Calculated properties

HSE06-D3(BJ)//r2SCAN+rVV10 gives (cyclopentadienyl)tris(dimethylamido)hafnium adsorbed on a full inhibitor layer of benzotriazole (bound by benzotriazole + NH2* → C6H4N3* + NH3; 3.4 per nm²) on amorphous Si3N4, surface groups: 4.3 NH2/nm² + 4.3 NH/nm² (supercell area of 1.16 nm²) (remark: not checked against measurements; one patch of a glass that a learned potential made; the slab has a lower form) a ΔE_ads for the molecularly adsorbed state (negative = stable) of -0.82 eV.

optB88-vdW//r2SCAN+rVV10 gives tetrakis(dimethylamido)hafnium adsorbed on a full inhibitor layer of butanal (bound by butanal → C4H7O* + ½ H2; 4.0 per nm²) on clean W(110) (supercell area of 1.48 nm²) (remark: not checked against measurements) a ΔE_ads for the molecularly adsorbed state (negative = stable) of -0.91 eV.

rev-vdW-DF2//r2SCAN+rVV10 predicts that MoO2Cl2 adsorbed on a full inhibitor layer of butyltrihydroxysilane (bound by Si(nBu)(OH)3 + H* → SiC4H11O2* + H2O; 2.8 per nm²) on amorphous SiO2 with 4.1 OH/nm² (supercell area of 1.45 nm²) (remark: not checked against measurements; one patch of a glass that a learned potential made; the slab has a lower form) has a ΔE_ads for the molecularly adsorbed state (negative = stable) of -0.80 eV.

RPBE//r2SCAN+rVV10 predicts that MoOF4 adsorbed on bare Ru(0001) (1.01 nm² cell) (remark: not checked against measurements; the adsorbed molecule has a nearly broken bond) has a ΔE_ads for the molecularly adsorbed state (negative = stable) of -0.31 eV.